{"formula": "NbNi2Si2 (niobium nickel silicide)", "sg": "I4/mmm", "xc": "DFT (PBEsol)", "elastic constant C33 [GPa]": 333.3, "elastic constant C44 [GPa]": 91.98, "Poisson's ratio (Hill average)": 0.316, "longitudinal speed of sound in a polycrystal [km/s]": 6.825, "transverse speed of sound in a polycrystal [km/s]": 3.539, "elastic Debye temperature [K]": 505.9}
{"formula": "BaCd2O3 (barium cadmium oxide)", "sg": "P-3m1", "xc": "DFT (PBEsol)", "elastic constant C33 [GPa]": 162.1, "elastic constant C44 [GPa]": 38.90, "Poisson's ratio (Hill average)": 0.368, "longitudinal speed of sound in a polycrystal [km/s]": 4.581, "transverse speed of sound in a polycrystal [km/s]": 2.093, "elastic Debye temperature [K]": 283.6}
{"formula": "B3As2Sb", "sg": "P3m1", "xc": "DFT (PBEsol)", "elastic constant C33 [GPa]": 303.9, "elastic constant C44 [GPa]": 97.66, "Poisson's ratio (Hill average)": 0.166, "Vickers hardness (empirical estimate) [GPa]": 16.25, "longitudinal speed of sound in a polycrystal [km/s]": 6.939, "transverse speed of sound in a polycrystal [km/s]": 4.389}
{"formula": "RuCuAl", "sg": "P4/nmm", "xc": "DFT (PBEsol)", "elastic constant C33 [GPa]": 262.9, "elastic constant C44 [GPa]": 148.6, "Poisson's ratio (Hill average)": 0.281, "longitudinal speed of sound in a polycrystal [km/s]": 6.263, "transverse speed of sound in a polycrystal [km/s]": 3.459, "elastic Debye temperature [K]": 491.9}
{"formula": "Nb4CN", "sg": "P-3m1", "xc": "HSE06 hybrid DFT", "elastic constant C33 [GPa]": 459.5, "elastic constant C44 [GPa]": 115.7, "Poisson's ratio (Hill average)": 0.281, "longitudinal speed of sound in a polycrystal [km/s]": 7.314, "transverse speed of sound in a polycrystal [km/s]": 4.033, "elastic Debye temperature [K]": 559.7}
{"formula": "HfTi2Pt4Sb4 (hafnium titanium platinum antimonide)", "sg": "I-42m", "xc": "DFT (PBEsol)", "elastic constant C33 [GPa]": 173.9, "elastic constant C44 [GPa]": 56.21, "Poisson's ratio (Hill average)": 0.336, "longitudinal speed of sound in a polycrystal [km/s]": 4.275, "transverse speed of sound in a polycrystal [km/s]": 2.123, "elastic Debye temperature [K]": 254.8}
{"formula": "Rh-Zn-Al compound Rh4Zn3Al", "sg": "I4/mmm", "xc": "DFT (PBEsol)", "elastic constant C33 [GPa]": 294.5, "elastic constant C44 [GPa]": 120.5, "Poisson's ratio (Hill average)": 0.298, "longitudinal speed of sound in a polycrystal [km/s]": 5.752, "transverse speed of sound in a polycrystal [km/s]": 3.088, "elastic Debye temperature [K]": 435.3}
{"formula": "AlRuAs", "sg": "P4/nmm", "xc": "DFT (PBEsol)", "elastic constant C33 [GPa]": 311.0, "elastic constant C44 [GPa]": 42.22, "Drude plasma energy (mean over directions) [eV]": 2.839, "Drude plasma energy (in the basal plane) [eV]": 2.361, "Drude plasma energy (along c) [eV]": 3.611, "resistivity times mean free path, ρλ (mean over directions) [10⁻¹⁶ Ω m²]": 34.25}
{"formula": "MoRh6Ga", "sg": "P4/mmm", "xc": "DFT (PBEsol)", "elastic constant C33 [GPa]": 425.0, "elastic constant C44 [GPa]": 194.1, "Poisson's ratio (Hill average)": 0.280, "longitudinal speed of sound in a polycrystal [km/s]": 6.238, "transverse speed of sound in a polycrystal [km/s]": 3.451, "elastic Debye temperature [K]": 478.5}
{"formula": "Ag2TeI6", "sg": "R-3", "xc": "HSE06+D3(BJ)", "elastic constant C33 [GPa]": 28.99, "elastic constant C44 [GPa]": 9.08, "Poisson's ratio (Hill average)": 0.304}
{"formula": "TaTiW3", "sg": "I4mm", "xc": "DFT (PBEsol)", "elastic constant C33 [GPa]": 351.2, "elastic constant C44 [GPa]": 73.39, "Drude plasma energy (mean over directions) [eV]": 6.707, "Drude plasma energy (in the basal plane) [eV]": 7.223, "resistivity times mean free path, ρλ (mean over directions) [10⁻¹⁶ Ω m²]": 6.582, "resistivity times mean free path, ρλ (in the basal plane) [10⁻¹⁶ Ω m²]": 5.638}
{"formula": "Mg-Ir-Rh compound Mg6Ir2Rh", "sg": "P-3m1", "xc": "DFT (PBEsol)", "elastic constant C33 [GPa]": 178.7, "elastic constant C44 [GPa]": 41.07, "Poisson's ratio (Hill average)": 0.285, "longitudinal speed of sound in a polycrystal [km/s]": 4.692, "transverse speed of sound in a polycrystal [km/s]": 2.572, "elastic Debye temperature [K]": 337.2}